r²SCAN+rVV10 predicts that a cubic HfN(100)/monoclinic AlNbO$_4$(110) stack has a d$_{min}$ (film–substrate) of 2.16 Å and an interface dipole (ID) of -1.44 eV.
r²SCAN+rVV10 gives a tetragonal HfSiS(001)/β-Mn-type Mo$_3$Al$_2$C(100) stack a work of interfacial separation of 1.66 J m-2, a d$_{min}$ (film–substrate) of 2.39 Å and a ΔΦ (film relative to the substrate) of 0.317 eV.
r²SCAN+rVV10 gives a cubic BaSe(100)/cubic MgSe$_2$(100) stack a work of interfacial separation of 0.555 J m-2, a d$_{min}$ (film–substrate) of 3.06 Å and an interface dipole (ID) of -1.60 eV.
r²SCAN+rVV10 gives Cmcm ScSi(001) on Pm-3n Mo3Ge(100) a work of interfacial separation of 3.83 J m-2, a d$_{min}$ (film–substrate) of 2.36 Å and a ΔΦ (film relative to the substrate) of -0.387 eV.
r2SCAN meta-GGA predicts that GaHf$_3$C$_2$ in P6$_3$/mmc has a mass per unit volume of 11.61 g/cm^3, an E$_{hull}$ (compound itself excluded from the hull) of -8 meV atom⁻¹, an atomisation energy per atom of 7.15 eV/atom and a D(E$_F$) of 0.20 per eV per atom.
r2SCAN meta-GGA gives CaO$_2$ in I4/mmm a volume of 12.0 Å^3/atom.
r²SCAN+rVV10 predicts that a cubic CaO(100)/tetragonal Ga$_2$AsP(001) [zincblende (100)] stack has a work of interfacial separation of 0.907 J m-2, a d$_{min}$ (film–substrate) of 1.94 Å and an interface dipole (ID) of -2.78 eV.
r²SCAN+rVV10 with HSE06 band edges predicts that Fm-3m Al(111) on I-42d MgSiAs2(100), fit 4 (remark: this method failed a lab check: a barrier's change between two metals on one substrate) has a Schottky barrier to the conduction band of 0.762 eV and a Schottky barrier to the valence band of 0.995 eV.
r²SCAN+rVV10 predicts that a hcp Er(0001)/fcc Th(111) stack has a work of interfacial separation of 2.52 J m-2, a d$_{min}$ (film–substrate) of 3.50 Å and a ΔΦ (film relative to the substrate) of -0.169 eV.
r²SCAN+rVV10 predicts that a fcc Ag(100)/β-Mo$_2$N(001) stack has a work of interfacial separation of 2.60 J m-2, a d$_{min}$ (film–substrate) of 2.32 Å and a ΔΦ (film relative to the substrate) of 0.631 eV.
r²SCAN+rVV10 gives a rhombohedral BaSiF$_6$(11$\bar{2}$0)/cubic CaO(100) stack a work of interfacial separation of 0.527 J m-2, a d$_{min}$ (film–substrate) of 2.37 Å and an interface dipole (ID) of 0.825 eV.
r2SCAN meta-GGA gives Zr$_2$GeTe in R3m a theoretical E$_{gap}$ of 0.00 eV.
r²SCAN+rVV10 with HSE06 band edges gives I-42d MgGeP2(001) on C2/c V2Se9(110) a valence band discontinuity ΔE$_v$ (positive if higher in the film) of -0.346 eV and a conduction band discontinuity ΔE$_c$ (positive if higher in the film) of 0.206 eV.
r²SCAN+rVV10 with HSE06 band edges predicts that I-42d CuGaS2(101) on P-43m Cu3TaSe4(110) has a valence band discontinuity ΔE$_v$ (positive if higher in the film) of 0.255 eV and a conduction band discontinuity ΔE$_c$ (positive if higher in the film) of 0.0443 eV.
r²SCAN+rVV10 with HSE06 band edges gives Pnma LaYO3(001) on Fm-3m Xe(110) a valence band discontinuity ΔE$_v$ (positive if higher in the film) of 2.91 eV and a conduction band discontinuity ΔE$_c$ (positive if higher in the film) of 2.29 eV.
r²SCAN+rVV10 with HSE06 band edges gives ML WSSe (Se side down) in contact with NiSi$_2$(111) (remark: this method failed a lab check: a barrier's change between two contacts, against spectra) a Schottky barrier to the conduction band of 1.07 eV and a Schottky barrier to the valence band of 0.864 eV.